| crystal | space group | case | theory | remark | result |
|---|---|---|---|---|---|
| SbPS | P1 | - | RS-DDH | - | calculated band gap E_g 1.50 eV |
| Bi₂S₂Se | Immm | - | LDA | without LO-TO splitting | ω_max(Γ) 215 cm^-1 |
| ZnCdP₄ (zinc cadmium phosphide) | Pc | - | PBEsol | - | total (electronic + ionic) dielectric constant 11.5 |
| LuTiN₂ (lutetium titanium nitride) | R-3m | using the YTiN₂ cell parameters | HSE06 | - | calculated band gap E_g 0.00 eV |
| ZnCd₃S₃Te | Pm | +1% isotropic strain within the (010) plane | Stillinger-Weber (force field) | - | volume per atom 26.0 A^3/atom |
| A15 IrV₃ | Pm-3n | - | PET-MAD-S 1.6 (machine-learned potential) | - | maximum phonon frequency at Γ (simulation cell) 335.6 cm^-1 |
| Lu₂Ir₃Ga intermetallic | R-3m | - | PBEsol | - | bulk resistivity at room temperature 32.9 uOhm cm |
| LiPd₂H (lithium palladium hydride) | Fd-3m | - | r2SCAN | - | mass per unit volume 6.057 g/cm³; ⟨d_NN⟩ 2.089 Å; unit-cell parameter a 7.853 Å; ⟨d_NN⟩ (Li site, 20-fold coordination) 3.313 Å |